Li2PtSi3 in P63/mmc by r2SCAN → theoretical band gap 0.00 eV
hafnium titanium oxide Hf2TiO6 in P21/c, monoclinic by HSE06 → theoretical band gap 4.81 eV
AlTeI in Pnma, orthorhombic by r2SCAN+rVV10 → theoretical band gap 2.53 eV
Sr32PbGe7N32 in C2, monoclinic by r2SCANh → theoretical band gap 1.89 eV